adsorbate-free W(110) surface, ordered monolayer of the amine C12H27N (R-NH2 → RNH2*, R = dodecyl), coverage 4.04 molecules nm⁻², 2 per surface cell by BEEF-vdW on rev-vdW-DF2 geometries (remark: this kind of calculation missed its lab check; such changes were mostly too negative) -> work-function modification Δϕ due to the coating -2.71 eV
Si(111), with one H on each top Si atom, ordered monolayer of the alkyne C10H18 (Si-H* + R-C≡CH → Si-CH=CHR*, R = octyl), 5.21 molecules per nm², 2 per cell by BEEF-vdW on rev-vdW-DF2 geometries (remark: this kind of calculation missed its lab check; such changes were mostly too negative) -> coating-induced work function change Δφ from the vacuum level shift under flat-band conditions -1.15 eV